Simulation summary

| Formula | Symmetry | Method | Remark | Magnetic moment [μB/atom] |
|---|---|---|---|---|
| hexagonal Ni3ZnB2 | P6_222, #180 | r²SCAN | - | 0.00 |
| orthorhombic tin selenide | Cmcm, #63 | GGA-PBE | - | 0.00 |
| CsLu2F7 | Cmmm | HSE | - | 0.00 |
| orthorhombic Na7Mn2Cl8F3 | Cmcm, #63 | r2SCAN+U | - | 0.00 |
| trigonal lanthanum oxyselenide | P-3m1, #164 | r2SCAN+rVV10 | - | 0.00 |
| tetragonal Ba3MnNbO7 | I4mm, #107 | r2SCAN+U | the magnetic order is undecided | 0.33 |
| AgF2 | C2/m | r2SCAN+rVV10 | - | 0.00 |
| trigonal SbSe | P-3m1, #164 | r2SCAN+rVV10 | - | 0.00 |
| CaTi2O4 | I4122 | r²SCAN | the magnetic order is undecided | 0.00 |
| rhombohedral CaSc2ZrO6 | R3, #146 | r²SCAN | - | 0.00 |
| tetragonal TbMg6Ru | P4/mmm, #123 | r²SCAN | 4f moments left out | 0.00 |
| monoclinic NaFe3O5 | C2/m, #12 | r2SCAN+rVV10 | - | 0.00 |
| Zr3Ru4Si4 | Immm | GGA-PBE | - | 0.00 |
| monoclinic Tl2Hg3Se4 | C2/c, #15 | r²SCAN | - | 0.00 |
| cubic sodium hexafluoroantimonate | Fm-3m, #225 | GGA-PBE | - | 0.00 |
| rhombohedral YAlF6 | R-3, #148 | r²SCAN | - | 0.00 |